Computed values

formula  symmetry  case  method  quadrupole coupling eQVzz/h of ⁶⁹Ga [MHz]  field-gradient asymmetry η  net spin on the atom (in its Voronoi cell) [electrons]  net s spin on the atom (in its PAW sphere) [electrons]  net p spin on the atom (in its PAW sphere) [electrons]  net d spin on the atom (in its PAW sphere) [electrons]
wurtzite GaN  P63mc  As on N's site next to Cd on Ga's site, charge 0, spin 1/2, about Cs symmetry, nucleus: Ga with 4 N at 1.93 to 1.95 Å, 4.93 Å from the atom with the most spin, mean of 2 alike  DFT-HSE06  -5.83  0.31  0.004  0.001  0.003  0.001